DFT results

Within r2SCAN with HSE06 band edges, a vacancy on the Se sublattice (V(Se)) in bytízite (Cu3SbSe3) (8d site (0.16, 0.06, 0.84), growth conditions most favorable to the defect) (remark: further charges may be stable) is found to have a formation energy in the 0 charge state with the Fermi level at the valence band maximum of 1.72 eV.

Within DFT-r2SCAN, the (110) surface of BaBiO3 in Pm-3m (ending in half a plane of O over BaBiO) is found to have a surface energy σ of 0.51 J/m2.

Within DFT-HSE06, the C–Zr complex (C(O)–Zr(Al)) in α-aluminum oxide (remark: C_O–Zr_Al(-2) is lower with its parts further apart; C_O–Zr_Al(-2) has rearranged away from the named sites; the host may rearrange around C_O–Zr_Al(-2)) is found to have a charge-state transition level (-1/-2) referenced to the VBM of 7.45 eV and a charge-state transition level (-1/-2) under the CBM of 0.65 eV.

Within DFT-HSE06, interstitial F next to interstitial H in wurtzite GaN in P63mc (remark: F_i–H_i(+2) can rearrange into a lower defect; F_i–H_i can rearrange into a lower defect; F_i can rearrange into a lower defect) is found to have an Eb (positive if bound) for (F(i)–H(i))^+2 formed from F(i)^+1 + H(i)^+1 of 0.06 eV.

A substitutional Te impurity at the As site (Te(As)) in orthorhombic silicon diarsenide (Wyckoff position 4h (0.1, 0.61, 0.5)) was studied in r2SCAN+rVV10 with HSE06 band edges (remark: further charges may be stable), where its unpaired-spin count for q = +1 equals 0.00 and its unpaired-spin count for q = 0 equals 1.

The (0001) surface of W2Se3S in P-6m2 (ending in Se over W, Se, Se, W, Se and Se, from the bulk band edges) was studied in DFT-HSE06, where its electron affinity (EA) equals 4.33 eV.

Within DFT-HSE06, the (01-12) surface plane of barium strontium tungsten oxide (Ba2SrWO6) in R-3, #148 (terminated by O over 2 Ba, from the bulk band edges) is found to have a VBM depth below vacuum of 5.07 eV.

Within r2SCAN with HSE06 band edges, a vacancy on the Cu sublattice (V(Cu)) in CdCu2S2Se2Sn in Fmm2, #42 is found to have a charge-state transition level (0/-1) referenced to the VBM of 0.05 eV and a charge-state transition level (0/-1) under the CBM of 0.81 eV.